clean monoclinic HfO<sub>2</sub>(-111) slab, N atom (in C6H4N3; bonded to N and C) of reacted benzotriazole (split into C6H4N3 (on Hf) and H (on O)), coverage = 0.76/nm2; r2SCAN+rVV10 (remark: other products may be lower); d(N–N): 1.30 Å; N–C bond length: 1.36 Å; height above the topmost non-hydrogen atom of the adsorbate-free surface: 2.1 Å
beta-Si3N4 in P63/m, Mg on Si's site next to Si on N's site, charge 0, spin 1/2, on the N site with 3 Si at a mean 1.73 Å, about Cs symmetry, nucleus: Si with 3 N at 1.75 to 1.76 Å, with the most spin; r2SCAN on HSE06 geometries; ∫(ρ↑ − ρ↓) dV over the atom's Voronoi cell: 0.274 electrons
alpha-cristobalite SiO<sub>2</sub> (101) surface carrying 4.9 × 10¹⁴ single silanols/cm², band of the bend of OH bonded to Si (mixed with the C-C stretch of CH3 bonded to C; rock of CH3 bonded to C; 2 modes per cell) at the reacting site after the step O-SiMe3* + AlMe2(OiPr) → O-AlMe(OiPr)* + SiMe4 (earlier: SiMe3(NMe2) binds at O-H and loses NMe2 as HNMe2), cell area 1.6 nm²; GGA-PBEsol (remark: such values missed their lab check in r2SCAN+rVV10; the product may have lower forms); intensity-weighted band centre (harmonic): 1146 cm⁻¹
interstitial H near the interface of amorphous ZrO2 on amorphous Al2O3, 0.3 Å into the amorphous Al2O3 from interface 2, bonded to 1 O at charge +1, bonded to 2 Zr at charge -1; HISS (remark: one site in one model; the H stays a proton, with its electrons on the stack's own atoms; the same calculation in HSE06 missed its lab check); effective correlation energy U_eff at charge state 0: -2.41 eV
Ru(10-10) with a terrace F density of 1.1 per nm², etch step *RuO2 + *F → RuO2F(g) (the Ru is an adatom, and takes F from the terrace), 0.92 nm² surface cell; r2SCAN+rVV10 (remark: its electronic state is in doubt; r2SCAN+rVV10's magnetism here may be an artefact); interatomic Ru-F distance in the activated complex (bond made by the reaction): 1.94 Å; interatomic Ru-F distance in the activated complex (bond cleaved by the reaction): 5.09 Å; lower limit of the imaginary vibrational frequency at the transition state: 83 cm⁻¹
fluorinated α-Al2O3(0001), with 10.2 F per nm², reaction Al* + 3 F* + Al(CH3)3(g) → Al vacancy + AlF2(CH3)(g) + AlF(CH3)2(g) at a top Al atom (originally bonded to 3 F and 3 O), in a rebuilt form of the surface, 1.37 nm² cell; r2SCAN+rVV10 (remark: this method missed its lab check on which materials etch; the surface has many rebuilt forms, and lower ones may exist); overall energy of reaction per atom etched: 4.40 eV
Ga<sub>3</sub>AlP<sub>4</sub> in P-43m, No. 215, sodium incorporated on the gallium sublattice (Na<sub>Ga</sub>), ordered phase of the alloy; DD-RSH-CAM (remark: a further charge may be stable); lowest stable net charge: -2 e
aqueous conversion of [CrO2(C2O4)(H2O)2] (octahedral, singlet, ligand bound by 2 carboxyl O) to [CrO2(C2HO4)(OH)(H2O)] (octahedral, singlet, ligand bound by 2 carboxyl O, protonated at carboxyl O), balanced by liquid water; ligand, in any protonation state: oxalate; ωB97M-V/SMD//B3LYP-D4 with 12 explicit outer waters and a learned potential's vibrations (remark: not checked against measurements; unsure by about 10 kJ/mol; a species may have a lower form); standard free energy change ΔG° at 25 °C: 18.0 kJ/mol
reaction AlCpI2* → AlI2* + (Cp)* on Al-terminated D023-ZrAl3(110); r2SCAN+rVV10//rev-vdW-DF2 (remark: this method puts whole depositions too far uphill); reaction energy at infinite separation of the adsorbed species: -0.12 eV
atom of chlorine bound to the silicon-terminated (111) face of CoSi<sub>2</sub> already covered with 3.6 N(CH<sub>3</sub>)<sub>2</sub> units per square nanometer, surface cell area 1.12 nm²; r2SCAN+rVV10//rev-vdW-DF2 (remark: the same calculation in rev-vdW-DF2 missed its lab check on clean surfaces); binding energy to the surface (negative if bound): -3.30 eV; adsorption energy difference from the bare surface (positive if weaker): 0.06 eV
amorphous indium gallium oxide with an atomic In:Ga ratio of 1:2, O atom (of a hydroxyl; neighbours Ga at 1.88 Å (which has 4 O), Ga at 1.91 Å (5 O); H at 0.984 Å; 0.98 Å from the defect) at interstitial H (charge +1; as a hydroxyl; nearest metals Ga at 2.6 Å, Ga at 2.6 Å, Ga at 2.7 Å, Ga at 3.1 Å and In at 3.3 Å); LAK ΔSCF on r2SCAN geometries (remark: a learned potential made the glass; includes a lasting rearrangement of the glass; without the cell's charged background, about 0.2 eV higher per unit of positive charge); ΔBE(O 1s) relative to the O mean in the defect-free film: 1.73 eV
a-InGaZnO (In:Ga:Zn = 1:1:2), Ga atom (bonded to 4 O; 3.84 Å from the defect) at an O vacancy (charge +2; the missing O was bonded to 4 Zn; nearest metals Zn at 2.2 Å, Zn at 2.5 Å, Zn at 2.6 Å, Ga at 3.3 Å and Ga at 3.6 Å); r2SCAN meta-GGA (remark: not checked against measurements; a learned potential made the glass; without the cell's charged background, about 0.2 eV higher per unit of positive charge; with the core hole its sign may differ); initial-state Ga 1s binding energy relative to the average for gallium in the defect-free film: -0.23 eV; initial-state Ga 1s core-level shift (CLS) from the same atom's binding energy in the pristine structure: 0.04 eV